DFT results

bare (110)-oriented W, band of the antisymmetric N-C stretch of CH3 bonded to N (mixed with the rock of CH3 bonded to N; the higher in wavenumber of 2 such; one mode per cell) at the reacting site after the step SiMe3(NMe2) → SiMe3* + NMe2*, cell area 1.1 nm² by DFT (PBEsol) (remark: not checked against measurements; the product may have lower forms) => integrated IR absorption intensity per cell, polarised along the surface normal 0.0 km/mol